Computed values

Compound & System & Theory & Remark & Core-level In 3d5/2 binding energy (from the vacuum level of the adsorbate-free surface, calibrated to one measured line) [eV] \\
\hline
hydroxylated bixbyite In$_2$O$_3$(111) surface with 3.4 bridging OH groups per nm² & surface In atom (bonded to 5 O, and to O of the adsorbate; 1.4 Å below the adsorbate-free surface's top heavy atom; one of 2 alike) beside the adsorbed product of the step OH* + CF3COOH → O2CCF3* + H2O, adsorbed at a surface density of 0.56 × 10¹⁴ per cm² & PBEsol ΔSCF on r²SCAN+rVV10 geometries & its lab check passed, but had no case like this; its calibration, in a metal, may not carry over; the product may have lower forms & 448.39 \\